Calculated properties

BaGa (space group R-3m) by r²SCAN+rVV10 -> hyperbolic spectral bandwidth Δ(ħω) 0.00 eV, ⟨ε_2^inter⟩ (800–2500 nm) 21
tetragonal Ni2Ti2Zr (space group P4/mbm) by r²SCAN -> hyperbolic spectral bandwidth Δ(ħω) 0.00 eV, ⟨ε_2^inter⟩ (800–2500 nm) 58
tetragonal Li3Pt2Si (space group I4_1/amd) by r²SCAN -> hyperbolic spectral bandwidth Δ(ħω) 0.00 eV, ⟨ε_2^inter⟩ (800–2500 nm) 41
orthorhombic AuGa2Mg5 (space group Pbam) by r²SCAN -> hyperbolic spectral bandwidth Δ(ħω) 0.00 eV, ⟨ε_2^inter⟩ (800–2500 nm) 66
TlAg6O8(NO3) (space group Fmm2) by r²SCAN -> hyperbolic spectral bandwidth Δ(ħω) 0.00 eV, ⟨ε_2^inter⟩ (800–2500 nm) 5.3
orthorhombic AgY2 (space group Cmcm) by r²SCAN -> hyperbolic spectral bandwidth Δ(ħω) 0.00 eV, ⟨ε_2^inter⟩ (800–2500 nm) 34
monoclinic InLa6Ru2 (space group C2/m) by r²SCAN -> hyperbolic spectral bandwidth Δ(ħω) 0.00 eV, ⟨ε_2^inter⟩ (800–2500 nm) 40
Y5ZrIr6 (space group Immm) by r²SCAN -> hyperbolic spectral bandwidth Δ(ħω) 0.00 eV, ⟨ε_2^inter⟩ (800–2500 nm) 43
orthorhombic AgNiSc3 (space group Fmmm) by r²SCAN -> hyperbolic spectral bandwidth Δ(ħω) 0.00 eV, ⟨ε_2^inter⟩ (800–2500 nm) 38
Al (space group R-3m) by r²SCAN -> hyperbolic spectral bandwidth Δ(ħω) 0.00 eV, ⟨ε_2^inter⟩ (800–2500 nm) 87
orthorhombic LaMg4Ni2 (space group Cmmm) by r²SCAN -> hyperbolic spectral bandwidth Δ(ħω) 0.00 eV, ⟨ε_2^inter⟩ (800–2500 nm) 44
monoclinic GaSc4Zn (space group P2_1/m) by r²SCAN -> hyperbolic spectral bandwidth Δ(ħω) 0.00 eV, ⟨ε_2^inter⟩ (800–2500 nm) 33
Ba2PdPt4In3 (space group P-4m2) by r²SCAN -> hyperbolic spectral bandwidth Δ(ħω) 0.00 eV, ⟨ε_2^inter⟩ (800–2500 nm) 35
orthorhombic InMg2 (space group Pnma) by r²SCAN -> hyperbolic spectral bandwidth Δ(ħω) 0.00 eV, ⟨ε_2^inter⟩ (800–2500 nm) 74
Rh2CdGa (space group P4/mmm) by r²SCAN -> hyperbolic spectral bandwidth Δ(ħω) 0.00 eV, ⟨ε_2^inter⟩ (800–2500 nm) 19
monoclinic Ag3Mg2Zn4 (space group C2/m) by r²SCAN -> hyperbolic spectral bandwidth Δ(ħω) 0.00 eV, ⟨ε_2^inter⟩ (800–2500 nm) 39
orthorhombic Au5Sc6Zn (space group Cmmm) by r²SCAN -> hyperbolic spectral bandwidth Δ(ħω) 0.00 eV, ⟨ε_2^inter⟩ (800–2500 nm) 29
trigonal AsCHfTa (space group P-3m1) by r²SCAN -> hyperbolic spectral bandwidth Δ(ħω) 0.00 eV, ⟨ε_2^inter⟩ (800–2500 nm) 41
TaNb5Mo6 (space group Immm) by r²SCAN -> hyperbolic spectral bandwidth Δ(ħω) 0.00 eV, ⟨ε_2^inter⟩ (800–2500 nm) 31
orthorhombic AgIn2Zn (space group Amm2) by r²SCAN -> hyperbolic spectral bandwidth Δ(ħω) 0.00 eV, ⟨ε_2^inter⟩ (800–2500 nm) 60
Ca3Ni2Si3 (space group Cmcm) by r²SCAN -> hyperbolic spectral bandwidth Δ(ħω) 0.00 eV, ⟨ε_2^inter⟩ (800–2500 nm) 22
orthorhombic Mg6ScZn6 (space group Immm) by r²SCAN -> hyperbolic spectral bandwidth Δ(ħω) 0.00 eV, ⟨ε_2^inter⟩ (800–2500 nm) 61
trigonal As2C2Nb3Ta (space group P3m1) by r²SCAN -> hyperbolic spectral bandwidth Δ(ħω) 0.00 eV, ⟨ε_2^inter⟩ (800–2500 nm) 30
orthorhombic Ni3RhZn4 (space group Pmmm) by r²SCAN -> hyperbolic spectral bandwidth Δ(ħω) 0.00 eV, ⟨ε_2^inter⟩ (800–2500 nm) 30